First-principles data

## AgCaGe2Pt in I-4m2
MN15-L results
density of states within about 0.2 eV of the Fermi level: 0.435 states/eV per atom

## Ge5Pb3 in Amm2, (010) plane strained biaxially by +1.5%
HSE results
density of states within about 0.2 eV of the Fermi level: 0.145 states/eV per atom
energy relative to the unstrained cell: 3.033 meV/atom
mean in-plane stress, positive in tension: 1.177 GPa

## InLu2 in P63/mmc, lattice parameters set to Y2In values
GGA-PBEsol results
density of states within about 0.2 eV of the Fermi level: 1.137 states/eV per atom

## CaLaZn4 in Imm2
HISS results
density of states within about 0.2 eV of the Fermi level: 0.546 states/eV per atom

## AlCoNiRu in Pmmm
WC results
density of states within about 0.2 eV of the Fermi level: 1.060 states/eV per atom
mean Fermi velocity: 2.221 10⁵ m/s
spin polarisation near the Fermi level: -50.44 %
largest spin moment on one atom: 1.704 μB

## AlCMo in P4/nmm
AM05 results
density of states within about 0.2 eV of the Fermi level: 0.482 states/eV per atom

## AsAuC2Hf4 in P-6m2
r²SCAN results
density of states within about 0.2 eV of the Fermi level: 0.406 states/eV per atom

## C2HfV2 in R-3m
HSE results
density of states within about 0.2 eV of the Fermi level: 0.250 states/eV per atom
shear modulus (Hill average): 129.7 GPa
Young's modulus (Hill average): 329.8 GPa
elastic constant C11: 475.1 GPa
elastic constant C12: 111.9 GPa
elastic constant C13: 129.4 GPa

## ordered In0.5Ga0.5Se in R-3m
GGA-PBEsol results
density of states within about 0.2 eV of the Fermi level: 0.408 states/eV per atom
mean Fermi velocity: 7.472 10⁵ m/s

## AsCu3S4 in P-43m, uniaxial strain ∥ [110]: -2%
GGA-PBEsol results
density of states within about 0.2 eV of the Fermi level: 0.307 states/eV per atom
energy relative to the unstrained cell: 1.832 meV/atom
uniaxial stress, positive in tension: -1.662 GPa

## Mg2NbZn3 in P4/mmm
AM05 results
density of states within about 0.2 eV of the Fermi level: 0.410 states/eV per atom

## Cu3In in I4/mmm
r²SCAN results
density of states within about 0.2 eV of the Fermi level: 0.264 states/eV per atom
mean Fermi velocity: 12.87 10⁵ m/s

## WNi2 in Cmcm
HISS results
density of states within about 0.2 eV of the Fermi level: 0.230 states/eV per atom

## LaNiSc2 in P4mm
r²SCAN+rVV10 results
density of states within about 0.2 eV of the Fermi level: 1.373 states/eV per atom
mean Fermi velocity: 2.273 10⁵ m/s

## SnSi4Ge2C in Pm, -1% biaxial strain in the (001) plane
HSE results
density of states within about 0.2 eV of the Fermi level: 0.071 states/eV per atom
energy relative to the unstrained cell: 2.387 meV/atom
mean in-plane stress, positive in tension: -1.855 GPa

## AlAsGa2N2 in P3m1
HSE results
density of states within about 0.2 eV of the Fermi level: 0.094 states/eV per atom